First-principles data

Formula & Space group & Case & Method & Volume [Å³ per atom] \\
\hline
trigonal Zn$_3$Cd$_3$SeTe$_5$ & #156 & pressure: 1 GPa & PET-MAD-S 1.6 (machine-learned potential) & 30.1 \\